- tin molybdenum sulfide SnMoS₄ (No. 187), -0.75% biaxial strain in the (0001) plane: PET-MAD-S 1.6+D3(BJ) (machine-learned potential) total energy per atom referenced to zero strain 1.770 meV atom⁻¹, average in-plane stress (σ_xx + σ_yy)/2 (tensile > 0) -1.904 GPa
- cobalt palladium silicide CoPdSi₂ (No. 4), +1% biaxial strain in the (001) plane: MACE-MPA-0 (machine-learned potential) total energy per atom referenced to zero strain 1.346 meV atom⁻¹, average in-plane stress (σ_xx + σ_yy)/2 (tensile > 0) 1.763 GPa